{"compound": "amorphous InGaZnO4", "system": "O atom (bonded to 3 In and 1 Zn; to 2 In and 1 Zn without the defect; 3.21 Å from the defect) at interstitial H (charge -1; as a hydroxyl; nearest metals Zn at 2.3 Å, Zn at 2.5 Å, Zn at 2.6 Å, In at 2.7 Å and Ga at 3.3 Å)", "method": "r²SCAN", "remark": "such values missed their lab check; a learned potential made the glass; it may ionize in a larger cell; metals trap two of the electrons, and in HSE06 such forms are almost never as stable as charge +1", "¹⁷O quadrupolar coupling constant C_Q [MHz]": 2.68, "η_Q": 0.39}
{"compound": "methylated amorphous SiO2 (a model of SiOCH), with 2.8 Si-CH3 and 1.4 OH per nm²", "system": "reaction O-H* + Ru(tmm)(CO)3 → O-Ru(CO)3(tmm·H)* (Ru(tmm)(CO)3 = tricarbonyl(trimethylenemethane)ruthenium) at a full inhibitor layer of (dimethylamino)dimethyl(3,3,3-trifluoropropyl)silane (bound by SiMe2(C2H4CF3)(NMe2) + H* → SiC5H10F3* + C2H7N; 0.7 per nm²), 1.45 nm² cell", "method": "r2SCAN+rVV10", "remark": "not checked against measurements; an unconfirmed saddle; one patch of a glass that a learned potential made; the slab may have a lower form", "apparent barrier (transition state vs. separated reactants) [eV]": 1.46, "activation barrier from the adsorbed state [eV]": 2.06, "TS energy on the inhibited surface relative to that on the uninhibited surface, each at its best site [eV]": 1.01}
{"compound": "ordered Hf0.5Zr0.5O2", "space_group": "Pc, No. 7", "system": "Y on the Hf site (YHf), total magnetic moment 2 μB for q = +1 and 1 μB for q = 0, metastable configuration at q = 0", "method": "r²SCAN", "remark": "the same atoms are lower as another defect; one charge would lose its carrier to a band; such energies were too low in their lab check", "vertical luminescence energy for conduction-band electron capture, initial defect charge +1 [eV]": 3.74}
{"compound": "indium zinc oxide (amorphous, 1 In per 2 Zn)", "system": "Zn atom (neighbours O at 1.96, 2.00, 2.00 and 2.02 Å; H at 1.76 Å; nearest metal Zn at 2.88 Å; 1.76 Å from the defect) at an O vacancy holding two H (charge +1; as two H on metals; the missing O was bonded to 2 In and 2 Zn; nearest metals Zn at 1.9 Å, In at 2.1 Å, In at 2.3 Å, Zn at 3.0 Å and Zn at 3.4 Å)", "method": "LAK on r2SCAN geometries", "remark": "a learned potential made the glass; the isotropic part lacks core polarization; this form is never the stable one in HSE06", "isotropic ⁶⁷Zn hyperfine coupling constant [MHz]": -35.6, "⁶⁷Zn hyperfine tensor eigenvalue closest to zero [MHz]": -17.6, "⁶⁷Zn hyperfine coupling A_yy (intermediate-magnitude principal value) [MHz]": -38.2, "⁶⁷Zn hyperfine coupling A_zz (largest-magnitude principal value) [MHz]": -51.0}
{"compound": "monoclinic hafnium dioxide", "system": "O-site vacancy neighboring Sn on the Hf site (VO–SnHf), 3-coordinate O site, mean O–Hf bond length 2.08 Å, spin-only moments 0 μB (charge +2) and 1 μB (charge +1), charge +2 in a higher-lying local minimum", "method": "HSE06", "remark": "one charge is never the lowest (negative U); such barriers missed their lab check, and real ones can be far lower", "Marcus barrier for electron capture in charge state +2 [eV]": 0.19}
{"compound": "bare CoSi2(111) slab whose topmost trilayer is Si–Co–Si", "system": "surface Co atom (bonded to 6 Si, and to S of the adsorbate; level with the adsorbate-free surface's top heavy atom) beside reacted SF6 (split into F3S (on Co) and 3 × F (on Si)), adsorbate coverage of 0.91 per nm²", "method": "PBEsol ΔSCF on r2SCAN+rVV10 geometries", "remark": "its lab check passed, but had no case like this; its calibration, in a metal, may not carry over; other products may be lower", "Co 2p3/2 core-level binding energy (CLBE, Fermi-level reference, aligned to one measured peak) [eV]": 779.38}
{"compound": "a free-standing (100) film of 5 cation layers cut from α-PbO2-type (Pbcn) GeO2", "system": "indexed on a 4.3 × 5.3 × 4.8 Å cell, bare", "method": "LDA on r2SCAN+rVV10 geometries", "remark": "not checked against measurements", "specific surface energy (mean of both faces) [J m-2]": 1.92, "relative energy with respect to the bulk rutile phase (P42/mnm) [meV per cation]": 699.5, "E_bulk(parent crystal) − E_bulk(rutile, P42/mnm) [meV per cation]": 91.3, "size of the vacuum-level shift from one face to the other [eV]": 0.01}
{"compound": "amorphous Si3N4, surface groups: 4.3 NH2/nm² + 4.3 NH/nm²", "system": "reaction N-H* + MoO2Cl2 → N-MoO2Cl* + HCl at a full inhibitor layer of benzenethiol (bound by PhSH + NH2* → C6H5S* + NH3; 3.4 per nm²), surface cell area 1.16 nm², p = 10 Pa", "method": "transition-state theory on HSE06-D3(BJ)//r2SCAN+rVV10", "remark": "not checked against measurements; its edge-sharing tetrahedra may be unusually reactive; one patch of a glass that a learned potential made; the slab has a lower form; with estimated vibrations", "activation energy for reaction out of the adsorbed state from the Arrhenius equation at 400 °C [eV]": 1.47, "base-10 logarithm of the unimolecular rate constant from the adsorbed state in s⁻¹ at 400 °C": 2.2, "base-10 logarithm of the reverse rate coefficient in s⁻¹ at 400 °C": 9.2, "base-10 logarithm of the reactive sticking coefficient, 400 °C": -9.4}
{"compound": "amorphous Ga2O3", "system": "metal atom (of those within 4 Å) whose 1s level changes most at an O vacancy (charge +2)", "method": "r2SCAN ΔSCF", "remark": "not checked against measurements; a learned potential made the glass; some sites aren't minima in HSE06; some sites include a lasting rearrangement of the glass", "1-standard-deviation spread of the Ga 2p XPS chemical shift over the 16 sites at which that atom is gallium [eV]": 0.45}
{"compound": "OH on S's site in free-standing monolayer 1T-ZrS2", "method": "rev-vdW-DF2", "remark": "depends on the cell's size; such values missed their lab check", "ε(0/1-) − E_v [eV]": 1.73, "E_c − ε(0/1-) [eV]": -0.59, "ε(0/-1) vs. vacuum [eV]": -4.86}
{"compound": "NO adlayer on Al-terminated RuAl(100)", "system": "simulation cell of 1.07 nm² in the surface plane", "method": "optB88-vdW//rev-vdW-DF2", "remark": "not checked against measurements; the surface itself rearranges; at best metastable in rev-vdW-DF2", "mean adsorption energy (per adsorbate, negative for favorable adsorption) at a surface density of 9.3 nm⁻² [eV]": -3.04, "mean adsorption energy (per adsorbate, negative for favorable adsorption) at a surface density of 10.2 nm⁻² [eV]": -2.85, "mean adsorption energy (per adsorbate, negative for favorable adsorption) at a surface density of 11.2 nm⁻² [eV]": -2.66}
{"compound": "Mo(110) slab with a single As-for-Mo substitution at 4.4 Å depth", "method": "RPBE on rescaled rev-vdW-DF2 geometries", "remark": "the same calculation in rev-vdW-DF2 missed its lab check on pure metals", "reaction energy of As-for-Mo substitution by AsH3 gas, with 3/2 H2(g) and solid Mo as by-products [eV]": 0.10}
{"compound": "conversion of [B(OH)3] to [B(HO2)(OH)2] in water with uptake of H2O2 and release of H2O", "system": "ligand, in any protonation state: peroxide", "method": "ωB97M-V/C-PCM//B3LYP-D4 with no outer waters", "remark": "not checked against measurements, and ωB97M-V/SMD's mean absolute error on binding constants is 8.1 log units", "log_10 K (25 °C)": -2.3}
{"compound": "AuAl2", "space_group": "Fm-3m", "system": "interstitial O, under 1 bar of O2, if no compound forms", "method": "r2SCAN+rVV10 on rescaled r2SCAN geometries", "remark": "not checked against measurements; beyond the dilute limit, so only a formal value", "log10 of the oxygen solubility (atoms per host atom) at 100 °C": 22.0, "log10 of the oxygen solubility (atoms per host atom) at 400 °C": 10.6, "log10 of the oxygen solubility (atoms per host atom) at 800 °C": 5.4}
{"compound": "clean Ru(0001)", "system": "C atom (in C12H13Ru; bonded to H, 2 C and Ru; C-C 1.44 to 1.52 Å, C-Ru 2.19 Å) of reacted (benzene)(1,3-cyclohexadiene)ruthenium (split into C12H13Ru (on Ru) and H (on Ru)), adsorbate coverage of 0.99 per nm²", "method": "RPBE ΔSCF on r2SCAN+rVV10 geometries", "remark": "its lab check passed, but had no case like this; other products may be lower", "C 1s core-level binding energy (CLBE, Fermi-level reference, aligned to one measured peak) [eV]": 283.82}
{"compound": "titanium mononitride", "space_group": "Fm-3m, No. 225", "system": "vacancy-assisted Al migration, substituting for N, as a complex with a vacant N site", "method": "PBEsol on r2SCAN geometries", "remark": "not checked against measurements", "vacancy–solute binding energy, positive for attraction [eV]": 0.13}
{"compound": "GaAs", "space_group": "F-43m", "system": "Te on As's site at the extrinsic stacking fault on (111), charge +1, relative to its site in the bulk on the polar fault's lower-energy side", "method": "PBEsol on rescaled r2SCAN geometries (VASP)", "remark": "not checked against measurements; uncertain by about 0.005 eV from the potential step across the fault", "E_site at d = 1.2 Å from the fault center (cation-face side, cubic layer) [eV]": -0.017, "E_site (hexagonal stacking, 2.0 Å from the fault midplane toward the anion face) [eV]": -0.033}
{"compound": "AlMeCl2 adsorbed on hydroxylated α-Al2O3(0001), with 15.3 bridging OH per nm²", "system": "molecularly adsorbed at 0.73 per nm²", "method": "r2SCAN+rVV10", "deformation energy of the substrate [eV]": 0.76, "deformation energy of the adsorbate [eV]": 0.87, "interaction energy of the deformed adsorbate and surface [eV]": -3.90, "non-local van der Waals contribution to the adsorption energy [eV]": -0.38}
{"compound": "gaseous AlCpCl2⁻", "system": "doublet, rearranged, anion of: dichloro(cyclopentadienyl)aluminium", "method": "ωB97X-D3(BJ)", "zero-point energy correction [eV]": 2.332}
{"compound": "S substituting for Si at the (101) twin boundary in MnP-type NiSi", "system": "one solute atom per 1.01 nm²", "method": "RPBE", "remark": "not checked against measurements", "segregation energy at the most stable site, relative to a substitutional site in bulk NiSi (negative = favorable segregation) [eV]": -0.25}
{"compound": "single interstitial Cu atom in a-MgSiO3", "system": "charge state q = +1, lowest-energy site per supercell, averaged over supercells", "method": "r²SCAN", "remark": "this method missed its lab check; a learned potential made the glass", "minimum interatomic distance to Cu [Å]": 1.85}
{"compound": "(11-20) slab in vacuum with 10 cation layers cleaved from bulk wurtzite AlN (space group P6_3mc)", "system": "double-sided HCl adsorption, 1 per side per 27 Å² cell", "method": "LDA on r2SCAN+rVV10 geometries", "remark": "not checked against measurements", "specific surface energy (mean of both faces, relative to the crystal and free HCl at 0 K) [J m-2]": 0.79, "energy with respect to bulk wurtzite (P63mc) and gas-phase HCl at 0 K [meV per cation]": 131.3, "average adsorption energy E_ads per HCl molecule, referenced to the clean slab (negative if favourable) [eV]": -2.987}
{"compound": "interstitial O at the (211) twin boundary in θ-CuAl2", "system": "boundary loaded with 1.36 solute atoms per nm²", "method": "r2SCAN + Landauer transport", "remark": "this method missed its lab check on pure metals' clean boundaries; may include another fault beside the boundary; may not be converged", "excess specific resistance relative to the clean boundary [fΩ m²]": 0.051, "resistance–area product (RA) [fΩ m²]": 0.965, "mean reflection coefficient for electrons [%]": 47.9, "area-normalised Landauer conductance, G/A [×10¹⁵ S/m²]": 0.4962}
{"compound": "gaseous RhO3", "system": "name: rhodium trioxide", "method": "ωB97X-D3(BJ)", "shortest Rh–O bond length (central atom to ligand) [Å]": 1.675, "longest center-to-ligand Rh–O distance [Å]": 1.707, "min ∠O-Rh-O [°]": 112, "∠(O–Rh–O)_max [°]": 124}